Calculated properties

Q: What does r2SCAN+rVV10 give for the reaction Ta-N + H2 → Ta-H + H-N of one molecule with one Ta-N bond in non-crystalline Ta3N5 (at the TS, representative 2.01 Å Ta–N bond, attacked Ta with 6 N neighbours, leaving N with 4 Ta neighbours at 87°, 94°, 152° to the bond) (remark: a learned potential made the glass; the attacked bond doesn't fully break)?
A: The net Bader charge of the tantalum atom under attack is 2.49 e, the Bader charge on the leaving N atom is -1.45 e, the Bader charge of the molecule-derived attacking H is -0.36 e and the Bader effective charge of the H atom that undergoes transfer is 0.22 e.